Calculated properties

When tetragonal ordered In₀.₅Ga₀.₅P₀.₅As₀.₅ (P-4m2) is calculated with GFN1-xTB (tight binding), the atomic volume is 24.5 Å^3/atom.
When Zn2SSe (R3m) (+1.2% uniaxial strain along [0001]) is calculated with GGA-PBE, the atomic volume is 22.1 Å^3/atom.